Simulation summary

Compound	Symmetry	System	Functional	Remark	Volume [Å³ per atom]
HfNiGeSi	No. 31	-2.4% biaxial strain in the (010) plane	SevenNet-0 (machine-learned potential)	doubtful: it relaxed to a cell whose proportions differ from the given one's by over 8%	15.7
NbMo	Pm-3m	-	vdW-DF-cx	-	16.5
PtAsF	P3m1	at 2 GPa	rev-vdW-DF2	-	16.2
Hf4TiCN4	No. 160	-	MACE-MPA-0 (machine-learned potential)	-	11.4
Cs2AgCrCl6	No. 164	-2% uniaxial strain along [11-20]	PET-OMat-S (machine-learned potential)	-	30.9
Cs2Ga2SO3	No. 166	-	LAK	-	22.6
TmAg2B2C	No. 139	-	SevenNet-l3i5 (machine-learned potential)	-	13.8
Nb2CuCo	P4/mmm	-3% uniaxial strain along [110]	MACE-MPA-0 (machine-learned potential)	-	14.7